Calculations on a surface P atom (bonded to 3 In, and to Si of the adsorbate; 0.4 Å below the adsorbate-free surface's top heavy atom) beside reacted SiHCl3 (split into Cl2HSi (on P) and Cl (on In)) on clean (110) surface of InP (adsorbed at a surface density of 0.68 × 10¹⁴ per cm²) with HSE06 ΔSCF on r²SCAN+rVV10 geometries (remark: its lab check passed, but had no case like this; other products may be lower) yield an EB(P 2p3/2) (adsorbate-free surface E_vac = 0, calibrated to one experimental line) of 134.06 eV and a P 2p3/2 CLS relative to the substrate component of 0.72 eV.
Calculations on a P atom (bonded to 3 H, and to Hf of the surface) of intact adsorbed PH3 on aminated monoclinic HfO₂(001) with 3.8 × 10¹⁴ cm⁻² bridging NH₂ and 3.8 × 10¹⁴ cm⁻² bridging OH (adsorbed at a surface density of 0.95 × 10¹⁴ per cm²) with HSE06 ΔSCF on r²SCAN+rVV10 geometries (remark: its lab check passed, but had no case like this; the surface is metastable, as it has a lower form) yield an EB(P 2p3/2) (adsorbate-free surface E_vac = 0, calibrated to one experimental line) of 136.17 eV.
Calculations on a P atom (in a molecule with no bond to the surface; bonded to 3 O and C) of intact adsorbed BuPO3H2 on α-cristobalite SiO₂(101) slab terminated by 2.4 Me3SiO and 2.4 OH groups per nm² of surface (adsorbed at a surface density of 0.61 × 10¹⁴ per cm²) with PBEsol ΔSCF on r²SCAN+rVV10 geometries (remark: its lab check passed, but had no case like this; one of several forms of this termination) yield an EB(P 2p3/2) (adsorbate-free surface E_vac = 0, calibrated to one experimental line) of 137.95 eV.